Relaxed structures from a DFT study of interstitial Re in Al6Re (Cmcm)

They can include metastable forms and reference structures, such as a clean host or a free molecule. Learned potentials proposed many of the starting structures, and made any amorphous part.

A periodic cell (Al96Re17), relaxed in r2SCAN:
113
Lattice="0 13.1459 0 -7.59 6.573 -8.9986 -7.59 -6.573 8.9986" pbc="T T T"
Al -7.537 12.308 -8.084
Al -7.536 18.885 -8.035
Al -6.203 7.927 -6.834
Re -7.548 10.156 -6.753
Al -8.935 14.518 -6.801
Al -6.168 14.527 -6.769
Re -7.567 16.72 -6.764
Al -8.929 7.958 -6.674
Al -7.501 5.67 -5.351
Al -7.548 12.307 -5.418
Al -6.283 9.644 -4.553
Al -10.03 6.544 -4.504
Al -5.147 6.921 -4.455
Al -8.893 9.923 -4.483
Al -10.026 13.174 -4.497
Al -8.883 16.435 -4.51
Al -6.196 16.355 -4.527
Al -5.084 13.441 -4.45
Al -3.761 4.698 -4.254
Al -7.643 7.438 -3.562
Al -11.366 10.742 -3.567
Al -7.593 14.017 -3.564
Al -11.352 4.112 -3.547
Al -4.312 10.414 -2.99
Al -6.152 5.196 -2.436
Re -7.549 3.025 -2.266
Re -11.354 6.301 -2.259
Re -3.755 6.286 -2.264
Al -12.723 8.515 -2.257
Al -8.957 11.766 -2.251
Al -12.704 1.931 -2.213
Al -9.989 1.943 -2.229
Al -5.155 1.928 -2.194
Al -8.923 5.213 -2.232
Al -9.985 8.517 -2.246
Re -7.522 9.601 -2.239
Re -3.829 12.803 -2.236
Re -11.318 12.869 -2.221
Al -2.445 8.537 -2.11
Al -6.302 11.918 -2.08
Al -2.468 1.954 -1.987
Al -5.238 8.289 -1.975
Al -3.81 4.079 -1.119
Al -7.583 0.927 -0.876
Al -7.585 7.427 -0.896
Al -11.348 10.73 -0.874
Al -11.33 4.227 -0.829
Al -3.762 11.008 -0.459
Al -8.844 3.223 -0.052
Al -10.016 0.011 0.029
Al -2.393 0.08 0.014
Al -5.105 0.174 0.024
Al -13.837 3.259 -0.023
Al -6.213 3.366 0.006
Al -1.309 3.404 -0.003
Al -5.099 6.404 0.028
Al -2.426 6.409 -0.008
Al -12.678 6.645 -0.01
Al -10.022 6.66 -0.008
Al -13.81 9.829 -0.003
Al -8.879 9.844 0.021
Al -6.221 9.89 0.025
Al -1.287 9.932 -0.012
Al -12.667 13.12 0.017
Al -3.768 8.814 0.717
Al -11.371 2.326 0.831
Al -3.744 2.497 0.923
Al -11.342 8.983 0.939
Al -7.533 12.308 0.904
Al -7.558 5.774 0.993
Al -10.001 4.566 1.832
Al -8.928 1.39 2.179
Re -7.572 3.588 2.243
Al -12.752 4.658 2.187
Al -6.143 7.971 2.22
Re -7.518 10.197 2.231
Al -12.742 11.213 2.226
Al -5.116 11.242 2.206
Al -2.384 11.23 2.239
Re -11.36 0.268 2.318
Re -3.751 0.306 2.25
Al -6.183 1.401 2.299
Al -5.158 4.666 2.294
Al -2.395 4.652 2.281
Re -11.334 6.803 2.271
Re -3.749 6.844 2.257
Al -8.884 7.979 2.334
Al -9.949 11.228 2.255
Al -3.748 9.051 3.492
Al -7.603 -0.831 3.594
Al -3.777 2.419 3.623
Al -11.365 2.578 3.572
Al -7.977 5.716 3.639
Al -11.329 8.998 3.635
Al -10.732 5.168 4.244
Al -8.882 9.766 4.446
Al -6.214 -3.204 4.492
Al -5.089 -0.057 4.488
Al -8.899 3.114 4.496
Al -6.27 3.42 4.512
Al -5.073 6.516 4.483
Al -9.978 0.382 4.551
Re -9.715 7.331 4.774
Al -7.307 7.436 5.404
Al -7.472 0.869 5.451
Al -8.956 5.253 6.543
Al -8.983 -1.399 6.576
Re -7.585 -3.581 6.735
Al -6.201 -1.376 6.79
Re -7.572 3.027 6.752
Al -6.182 5.217 6.817
Al -7.524 -5.723 8.084
Al -7.588 0.888 8.102

A periodic cell (Al96Re17), relaxed in r2SCAN:
113
Lattice="0 13.1459 0 -7.59 6.573 -8.9986 -7.59 -6.573 8.9986" pbc="T T T"
Al -7.586 8.27 -8.773
Al -7.596 12.363 -8.077
Al -7.552 5.795 -7.686
Re -7.588 10.069 -6.833
Re -7.585 16.605 -6.771
Al -8.995 14.448 -6.727
Al -6.192 14.444 -6.71
Al -8.951 7.869 -6.442
Al -6.187 7.899 -6.425
Al -7.601 12.223 -5.419
Al -7.579 5.419 -5.079
Al -10.095 6.456 -4.49
Al -8.899 9.889 -4.504
Al -6.254 9.886 -4.495
Al -5.15 13.123 -4.524
Al -10.063 13.157 -4.494
Al -8.959 16.291 -4.506
Al -6.251 16.27 -4.505
Al -5.088 6.533 -4.443
Al -7.59 7.53 -3.715
Al -11.296 10.749 -3.711
Al -11.422 4.095 -3.577
Al -3.774 4.164 -3.616
Al -3.829 10.714 -3.596
Al -7.609 13.971 -3.579
Al -5.17 1.937 -2.264
Re -7.599 2.992 -2.275
Al -8.96 5.202 -2.286
Al -6.232 5.205 -2.304
Re -11.405 6.284 -2.28
Re -3.779 6.305 -2.256
Al -10.027 8.474 -2.306
Re -7.588 9.58 -2.254
Al -8.961 11.793 -2.253
Re -11.435 12.842 -2.251
Re -3.88 12.869 -2.3
Al -10.079 1.912 -2.236
Al -2.419 1.87 -2.198
Al -5.151 8.499 -2.234
Al -6.244 11.775 -2.243
Al -12.816 8.483 -2.081
Al -2.37 8.515 -2.062
Al -12.903 1.783 -2.014
Al -3.914 4.153 -0.954
Al -7.594 7.404 -0.977
Al -11.257 10.664 -1.002
Al -7.58 0.871 -0.903
Al -11.26 4.151 -0.933
Al -3.847 10.77 -0.909
Al -13.763 3.795 -0.082
Al -1.432 3.759 -0.077
Al -1.281 10.43 -0.068
Al -13.81 10.461 -0.081
Al -2.325 13.062 -0.137
Al -10.054 0.023 0
Al -8.92 3.22 -0.009
Al -6.264 3.265 -0.015
Al -12.757 6.476 -0.018
Al -2.422 6.483 -0.008
Al -10.074 6.616 -0.035
Al -5.122 6.562 -0.024
Al -8.919 9.814 0.013
Al -6.269 9.841 0.004
Al -5.082 13.156 -0.028
Al -12.653 13.017 0.113
Al -3.688 2.39 0.84
Al -3.729 8.929 0.799
Al -11.46 2.415 0.904
Al -7.602 5.702 0.902
Al -11.472 9.038 0.922
Al -7.591 12.26 0.917
Al -6.197 1.33 2.13
Re -3.729 0.25 2.189
Al -8.957 1.343 2.234
Re -7.588 3.535 2.21
Al -5.183 4.632 2.25
Al -9.991 4.652 2.194
Re -3.809 6.839 2.228
Re -11.375 6.854 2.22
Al -8.957 7.931 2.217
Al -6.225 7.935 2.155
Al -5.176 11.237 2.232
Re -11.394 0.269 2.276
Al -12.739 4.657 2.315
Al -2.44 4.654 2.319
Re -7.583 10.134 2.269
Al -9.982 11.23 2.28
Al -2.417 11.174 2.303
Al -12.73 11.172 2.439
Al -3.776 2.386 3.52
Al -3.802 9.04 3.476
Al -7.559 -0.849 3.643
Al -11.351 2.432 3.575
Al -7.546 5.636 3.606
Al -11.367 8.964 3.598
Al -6.259 2.992 4.411
Al -10.079 6.609 4.45
Al -5.112 6.803 4.445
Al -10.021 0.071 4.51
Al -5.144 0.16 4.474
Al -8.907 3.242 4.477
Al -6.257 9.67 4.517
Al -8.898 9.79 4.521
Al -7.61 7.347 5.514
Al -7.608 0.802 5.677
Al -6.064 5.011 6.089
Al -9.102 5.214 6.497
Al -8.95 -1.385 6.627
Al -6.231 -1.404 6.554
Re -7.61 -3.648 6.83
Re -7.594 3.094 6.773
Re -7.235 6.241 7.88
Al -7.57 1.568 8.852

A periodic cell (Al192Re33), relaxed in r2SCAN:
225
Lattice="0 -13.1459 -8.9986 0 13.1459 -8.9986 15.1801 0 8.9986" pbc="T T T"
Al 1.382 1.368 -15.758
Re 0.004 -3.008 -15.746
Al 0.007 -0.871 -14.41
Al 1.338 -3.276 -13.494
Al 2.459 -0.093 -13.537
Al 5.14 -0.03 -13.508
Al 1.364 3.281 -13.526
Al 3.807 -2.44 -12.599
Al 7.61 0.853 -12.551
Al 2.31 1.668 -11.46
Al 1.274 5.356 -11.488
Al 5.162 1.879 -11.408
Al 1.378 -7.945 -11.292
Al 1.354 -1.369 -11.294
Al 6.25 -1.371 -11.293
Re 3.773 6.294 -11.261
Al 2.416 -4.674 -11.219
Al 5.179 -4.678 -11.211
Re 0 -3.561 -11.233
Al 8.964 -1.356 -11.195
Re 3.817 -0.328 -11.199
Re 0.088 3.036 -11.234
Re 7.544 3.018 -11.243
Al 3.406 3.861 -10.822
Al 3.796 -2.524 -9.963
Al 0.025 -5.71 -9.903
Al 0.058 0.92 -9.841
Al 7.494 0.926 -9.836
Al 1.333 -9.851 -9.019
Al 5.124 -6.651 -8.998
Al 2.47 -6.65 -8.997
Al 8.92 -3.327 -8.978
Al 1.337 -3.246 -8.988
Al 6.257 -3.25 -8.985
Al 2.421 -0.308 -8.962
Al 5.175 -0.321 -8.956
Al 12.717 0.018 -8.992
Al 10.056 0.051 -8.999
Al 8.885 3.266 -9.007
Al 6.177 3.499 -8.991
Al 2.411 6.545 -9.023
Al 5.166 6.547 -9.029
Al 1.316 9.896 -8.999
Al 1.389 3.501 -8.931
Al 3.818 1.949 -8.728
Re 3.796 4.426 -8.438
Al 3.795 8.952 -8.153
Al 7.598 -7.444 -8.085
Al 3.796 -4.253 -8.148
Al 11.38 -4.145 -8.066
Al 7.669 -0.901 -8.103
Al 15.174 -0.868 -8.094
Al 11.384 2.428 -8.075
Al 3.798 -10.704 -8.046
Al 7.713 5.767 -8.005
Al 1.347 1.35 -6.864
Al 6.245 1.351 -6.884
Re 3.798 -12.877 -6.765
Re -0.001 -9.583 -6.756
Re 7.599 -9.584 -6.76
Al 2.412 -8.54 -6.799
Al 5.189 -8.54 -6.799
Al 1.359 -5.222 -6.829
Al 6.232 -5.223 -6.832
Al 12.76 -1.924 -6.754
Re 3.795 0.248 -6.791
Re 3.797 6.87 -6.752
Al 6.23 7.937 -6.752
Al 2.431 11.215 -6.792
Al 5.165 11.221 -6.765
Re 3.798 -6.341 -6.69
Re 11.36 -6.284 -6.731
Al 8.955 -5.218 -6.703
Re 7.599 -3.02 -6.729
Al 2.409 -1.937 -6.683
Al 5.185 -1.937 -6.676
Al 10.023 -1.919 -6.743
Re 11.401 0.28 -6.74
Al 8.983 1.347 -6.73
Al 13.82 1.362 -6.742
Re 7.683 3.572 -6.741
Al 10.065 4.651 -6.731
Al 12.778 4.656 -6.747
Al 1.362 7.938 -6.747
Al 8.986 7.956 -6.702
Al 2.198 4.813 -6.56
Al 5.404 4.814 -6.562
Al 3.8 2.671 -6.058
Al 3.801 -4.077 -5.503
Al 3.793 9.032 -5.474
Al 0.068 -7.451 -5.383
Al 7.53 -7.448 -5.39
Al 11.368 -4.147 -5.381
Al 0.03 -0.86 -5.416
Al 7.564 -0.864 -5.414
Al 11.422 2.409 -5.388
Al 7.671 5.664 -5.313
Al 3.791 -10.841 -5.234
Al 6.266 3.17 -4.553
Al 6.248 -9.893 -4.535
Al 8.901 -9.841 -4.484
Al 10.045 -6.617 -4.49
Al 12.686 -6.54 -4.478
Al 2.411 -6.208 -4.467
Al 1.335 -3.373 -4.489
Al 6.26 -3.386 -4.485
Al 13.848 -3.267 -4.486
Al 8.917 -3.238 -4.475
Al 10.058 -0.015 -4.492
Al 12.714 -0.019 -4.487
Al 2.481 0.11 -4.532
Al 5.112 0.114 -4.535
Al 1.325 3.176 -4.548
Al 8.946 3.245 -4.491
Al 13.877 3.324 -4.479
Al 12.723 6.51 -4.494
Al 2.47 6.643 -4.485
Al 5.126 6.648 -4.486
Al 10.085 6.611 -4.48
Al 6.26 9.841 -4.495
Al 8.926 9.873 -4.487
Al 3.819 -8.428 -4.378
Al 5.188 -6.218 -4.449
Al 3.797 4.143 -3.761
Al 11.369 -8.998 -3.572
Al 7.669 -5.697 -3.575
Al 15.178 -5.668 -3.598
Al 3.797 -2.394 -3.618
Al 11.393 -2.42 -3.558
Al 7.608 0.836 -3.575
Al 15.122 0.873 -3.583
Al 11.39 4.143 -3.572
Al 7.596 7.471 -3.593
Al 15.074 7.503 -3.628
Al 11.371 10.728 -3.559
Al 6.149 -7.962 -2.401
Al 1.378 -1.356 -2.301
Al 6.212 -1.362 -2.301
Re 3.796 -0.262 -2.279
Re 0.006 3.007 -2.27
Re 7.585 3.004 -2.272
Al 6.212 5.198 -2.299
Al 8.955 5.21 -2.251
Re 3.796 6.272 -2.26
Al 9.992 -11.217 -2.24
Al 12.746 -11.218 -2.241
Al 8.939 -7.936 -2.23
Al 13.814 -7.933 -2.248
Re 11.389 -6.851 -2.237
Al 2.421 -4.62 -2.168
Al 5.156 -4.619 -2.159
Al 10.029 -4.637 -2.241
Al 12.76 -4.647 -2.237
Re 7.596 -3.562 -2.226
Al 8.965 -1.366 -2.209
Al 13.808 -1.354 -2.198
Re 11.391 -0.273 -2.239
Al 2.427 1.925 -2.234
Al 5.164 1.923 -2.232
Al 10.022 1.924 -2.239
Al 12.784 1.939 -2.243
Al 13.783 5.187 -2.213
Re 11.38 6.293 -2.238
Al 10.011 8.498 -2.235
Al 12.736 8.514 -2.248
Re 7.595 9.58 -2.233
Re 15.169 9.593 -2.229
Re 11.379 12.871 -2.237
Al 3.796 4.097 -0.99
Al 11.372 -8.988 -0.891
Al 7.584 -5.735 -0.923
Al 3.79 -2.385 -0.915
Al 11.388 -2.395 -0.869
Al 0.007 0.881 -0.901
Al 7.583 0.878 -0.901
Al 11.39 4.157 -0.887
Al 7.568 7.436 -0.901
Al 15.173 7.417 -0.939
Al 11.384 10.751 -0.868
Al 13.851 -9.869 -0.011
Al 12.733 -6.559 0.008
Al 10.081 -6.518 0.006
Al 8.928 -3.312 0.015
Al 13.854 -3.327 0.018
Al 6.27 -3.238 0.002
Al 2.466 0.013 -0.018
Al 5.127 0.004 -0.017
Al 10.054 0.017 0.006
Al 12.713 0.057 -0.002
Al 6.26 3.296 -0.022
Al 8.921 3.273 -0.013
Al 13.88 3.269 -0.005
Al 10.04 6.587 0.008
Al 12.689 6.632 0.01
Al 13.84 9.837 0.014
Al 15.177 -7.442 0.915
Al 11.391 -4.146 0.932
Al 7.6 -0.866 0.91
Al 15.11 -0.901 0.896
Al 11.387 2.428 0.93
Al 15.055 5.777 0.994
Al 10.012 -1.924 2.248
Al 12.749 -1.919 2.245
Al 6.214 1.367 2.232
Re 11.415 -6.285 2.267
Al 13.816 -5.215 2.306
Re 7.587 -3.007 2.255
Re 15.174 -3.017 2.267
Re 11.375 0.28 2.258
Al 8.956 1.359 2.256
Al 13.789 1.35 2.276
Re 15.089 3.576 2.263
Al 9.996 4.658 2.261
Al 12.706 4.653 2.273
Al 13.786 7.958 2.3
Al 11.407 -4.148 3.617
Al 7.583 -0.864 3.594
Al 11.36 2.407 3.617
Al 15.105 5.671 3.684
Al 13.848 -3.201 4.521
Al 10.05 -0.013 4.513
Al 12.712 -0.027 4.507
Al 13.824 3.257 4.514
Al 15.16 0.842 5.422
Al 13.805 -1.358 6.794

A periodic cell (Al192Re33), relaxed in r2SCAN:
225
Lattice="0 -13.1459 -8.9986 0 13.1459 -8.9986 15.1801 0 8.9986" pbc="T T T"
Re 0.004 -3.009 -15.752
Al 1.382 1.368 -15.763
Al 0.006 -0.871 -14.415
Al 1.338 -3.276 -13.5
Al 2.459 -0.093 -13.542
Al 5.139 -0.031 -13.514
Al 1.363 3.281 -13.531
Al 3.807 -2.44 -12.605
Al 7.61 0.853 -12.557
Al 2.31 1.668 -11.464
Al 1.275 5.355 -11.492
Al 5.163 1.878 -11.414
Al 1.378 -7.945 -11.298
Al 1.354 -1.369 -11.3
Al 6.25 -1.372 -11.299
Re 3.773 6.294 -11.267
Al 2.416 -4.674 -11.225
Al 5.178 -4.678 -11.217
Re 0 -3.562 -11.239
Al 8.964 -1.357 -11.201
Re 3.816 -0.328 -11.205
Re 0.086 3.036 -11.239
Re 7.545 3.018 -11.249
Al 3.412 3.86 -10.829
Al 3.795 -2.524 -9.969
Al 0.025 -5.711 -9.91
Al 0.057 0.919 -9.847
Al 7.494 0.926 -9.841
Al 1.333 -9.851 -9.024
Al 2.47 -6.65 -9.003
Al 5.123 -6.652 -9.004
Al 6.257 -3.25 -8.991
Al 8.919 -3.327 -8.984
Al 1.337 -3.246 -8.994
Al 2.421 -0.308 -8.968
Al 5.174 -0.321 -8.962
Al 12.717 0.017 -8.998
Al 10.056 0.05 -9.005
Al 8.885 3.266 -9.012
Al 6.177 3.498 -8.996
Al 2.411 6.544 -9.029
Al 5.166 6.547 -9.034
Al 1.316 9.896 -9.005
Al 1.389 3.503 -8.938
Al 3.818 1.949 -8.733
Re 3.796 4.426 -8.445
Al 3.796 -4.254 -8.154
Al 3.795 8.951 -8.159
Al 3.797 -10.704 -8.051
Al 7.597 -7.444 -8.091
Al 11.38 -4.145 -8.072
Al 7.669 -0.902 -8.109
Al 15.174 -0.868 -8.1
Al 11.384 2.427 -8.081
Al 7.713 5.767 -8.011
Al 1.347 1.35 -6.869
Al 6.244 1.351 -6.89
Re 3.797 -12.877 -6.771
Re -0.001 -9.583 -6.762
Re 7.599 -9.584 -6.766
Al 2.411 -8.541 -6.805
Al 5.189 -8.54 -6.805
Al 1.358 -5.222 -6.835
Al 6.232 -5.224 -6.838
Al 12.76 -1.925 -6.76
Re 3.794 0.248 -6.797
Al 12.778 4.656 -6.754
Re 3.797 6.87 -6.758
Al 1.362 7.938 -6.753
Al 6.23 7.937 -6.758
Al 2.431 11.214 -6.797
Al 5.165 11.221 -6.771
Re 3.797 -6.342 -6.696
Re 11.36 -6.285 -6.737
Al 8.955 -5.218 -6.708
Re 7.598 -3.02 -6.735
Al 2.408 -1.938 -6.689
Al 5.185 -1.937 -6.683
Al 10.022 -1.92 -6.749
Re 11.401 0.28 -6.745
Al 8.983 1.347 -6.736
Al 13.819 1.362 -6.747
Re 7.683 3.572 -6.746
Al 10.064 4.651 -6.737
Al 8.985 7.956 -6.708
Al 2.198 4.812 -6.566
Al 5.404 4.814 -6.568
Al 3.799 2.671 -6.063
Al 3.801 -4.078 -5.509
Al 3.793 9.032 -5.479
Al 0.067 -7.451 -5.39
Al 7.529 -7.448 -5.396
Al 11.368 -4.147 -5.388
Al 0.03 -0.86 -5.422
Al 7.563 -0.865 -5.42
Al 11.421 2.409 -5.394
Al 7.67 5.664 -5.319
Al 3.791 -10.841 -5.239
Al 1.325 3.175 -4.553
Al 6.266 3.169 -4.559
Al 6.248 -9.893 -4.541
Al 8.901 -9.842 -4.49
Al 10.045 -6.617 -4.496
Al 12.686 -6.541 -4.484
Al 2.41 -6.208 -4.472
Al 5.188 -6.218 -4.455
Al 1.335 -3.374 -4.495
Al 6.26 -3.386 -4.491
Al 13.848 -3.268 -4.492
Al 8.917 -3.238 -4.481
Al 10.058 -0.016 -4.497
Al 12.713 -0.019 -4.493
Al 2.481 0.11 -4.538
Al 5.112 0.114 -4.541
Al 8.946 3.245 -4.497
Al 13.877 3.323 -4.485
Al 12.722 6.51 -4.5
Al 2.47 6.643 -4.491
Al 5.126 6.648 -4.492
Al 10.085 6.611 -4.486
Al 6.26 9.841 -4.501
Al 8.925 9.873 -4.493
Al 3.818 -8.428 -4.385
Al 3.796 4.143 -3.766
Al 11.369 -8.998 -3.578
Al 7.669 -5.698 -3.581
Al 15.178 -5.668 -3.604
Al 3.797 -2.394 -3.624
Al 11.393 -2.42 -3.564
Al 7.608 0.836 -3.581
Al 15.122 0.872 -3.59
Al 11.39 4.143 -3.578
Al 7.596 7.471 -3.6
Al 15.074 7.502 -3.633
Al 11.371 10.728 -3.565
Al 6.149 -7.963 -2.408
Al 13.814 -7.934 -2.253
Al 1.378 -1.356 -2.307
Al 6.212 -1.362 -2.306
Re 3.796 -0.262 -2.284
Re 0.006 3.006 -2.276
Re 7.584 3.004 -2.278
Al 6.212 5.198 -2.305
Al 8.955 5.21 -2.257
Re 3.796 6.272 -2.265
Al 12.736 8.514 -2.253
Al 9.992 -11.217 -2.246
Al 12.745 -11.219 -2.246
Al 8.939 -7.936 -2.236
Re 11.389 -6.851 -2.243
Al 2.421 -4.621 -2.173
Al 5.156 -4.62 -2.165
Al 10.029 -4.637 -2.248
Al 12.76 -4.647 -2.243
Re 7.596 -3.563 -2.232
Al 8.965 -1.366 -2.215
Al 13.808 -1.355 -2.204
Re 11.391 -0.274 -2.245
Al 2.427 1.924 -2.239
Al 5.164 1.923 -2.238
Al 10.022 1.924 -2.245
Al 12.783 1.939 -2.249
Al 13.783 5.187 -2.219
Re 11.379 6.293 -2.244
Al 10.01 8.497 -2.241
Re 7.595 9.58 -2.239
Re 15.169 9.593 -2.235
Re 11.379 12.871 -2.243
Al 3.795 4.097 -0.996
Al 11.373 -8.988 -0.897
Al 7.584 -5.736 -0.929
Al 3.79 -2.385 -0.92
Al 11.388 -2.396 -0.875
Al 0.006 0.88 -0.907
Al 7.582 0.877 -0.907
Al 11.389 4.156 -0.893
Al 7.567 7.436 -0.907
Al 15.173 7.417 -0.944
Al 11.383 10.75 -0.874
Al 13.85 -9.87 -0.017
Al 12.733 -6.559 0.002
Al 10.08 -6.519 0
Al 8.928 -3.313 0.009
Al 13.854 -3.328 0.012
Al 6.27 -3.239 -0.004
Al 2.466 0.012 -0.024
Al 5.126 0.004 -0.023
Al 10.054 0.017 0
Al 12.713 0.056 -0.008
Al 6.26 3.295 -0.028
Al 8.921 3.273 -0.019
Al 13.879 3.268 -0.01
Al 10.039 6.587 0.002
Al 12.689 6.631 0.004
Al 13.839 9.837 0.008
Al 15.177 -7.443 0.908
Al 11.391 -4.146 0.926
Al 7.599 -0.866 0.904
Al 15.11 -0.901 0.89
Al 11.387 2.427 0.925
Al 15.055 5.776 0.989
Re 7.586 -3.007 2.249
Al 10.012 -1.924 2.242
Al 12.749 -1.919 2.239
Al 6.214 1.366 2.226
Re 11.414 -6.286 2.261
Al 13.816 -5.215 2.3
Re 15.173 -3.017 2.261
Re 11.375 0.279 2.252
Al 13.788 1.35 2.271
Al 8.955 1.358 2.251
Re 15.089 3.575 2.258
Al 9.996 4.657 2.255
Al 12.706 4.652 2.267
Al 13.786 7.957 2.294
Al 11.407 -4.148 3.611
Al 7.583 -0.865 3.588
Al 11.36 2.407 3.611
Al 15.106 5.671 3.678
Al 13.848 -3.202 4.515
Al 10.05 -0.014 4.507
Al 12.711 -0.027 4.501
Al 13.824 3.256 4.508
Al 15.159 0.842 5.415
Al 13.805 -1.358 6.788
